Computed values

orthorhombic Ag₂SiO₃ (silver metasilicate) (Cmcm) by PBE → calculated bandgap 1.03 eV